DFT results

r2SCAN meta-GGA run on amorphous-phase InGaZnO₄, O atom (neighbours Ga at 1.84 Å (which has 3 O), In at 2.14 Å (6 O), In at 2.28 Å (6 O); 2.87 Å from the defect) at an O vacancy (charge +1; the missing O was bonded to 2 Ga and 1 Zn; nearest metals Ga at 1.8 Å, Ga at 1.8 Å, Zn at 2.4 Å, Ga at 3.9 Å and In at 3.9 Å) (remark: a learned potential made the glass; this form is never the stable one in HSE06) finished: net s spin on the atom (in its PAW sphere) = 0.004 electrons, net p spin on the atom (in its PAW sphere) = 0.075 electrons